{"compound": "monoclinic NbPd4Ge", "space_group": "C2/c", "method": "r²SCAN", "electrons per atom (filled shells, Ge 4p)": 2.8, "band centre from the Fermi level (filled shells, Ge 4p) [eV]": -4.20}
{"compound": "FeIn2TeO8", "space_group": "Cmmm", "method": "r2SCAN+U", "electrons per atom (filled shells, Te 5s)": 0.7, "band centre from the Fermi level (filled shells, Te 5s) [eV]": -9.54, "electrons per atom (filled shells, Te 5p)": 1.2, "band centre from the Fermi level (filled shells, Te 5p) [eV]": -5.42, "electrons per atom (filled shells, O 2p)": 4.9, "band centre from the Fermi level (filled shells, O 2p) [eV]": -2.42}